Computed values

rev-vdW-DF2 predicts that Ni/Si-terminated NiSi(010) with one Si atom 3.3 Å below the surface replaced by Mg (crystal axes b, a, c in order of increasing length) has a height of Mg relative to the top atomic plane of the clean surface of -3.23 Å, a distance of Mg from the ideal lattice position of 0.19 Å, a shortest Mg–Ni distance of 2.46 Å, a shortest Mg–Si distance of 2.75 Å, a q_Bader(Mg) of 1.49 e and a maximum atomic displacement d_max in the host of 0.32 Å.